{"compound": "(110)-oriented bcc chromium metal surface", "system": "10.1 Å thin film", "method": "MACE-MPA-0 (machine-learned potential)", "surface energy [J/m²]": 3.07, "experimental value": "Cr (Im-3m): mean surface energy 2.3 J/m² (solid-vapor, at the melting point)"}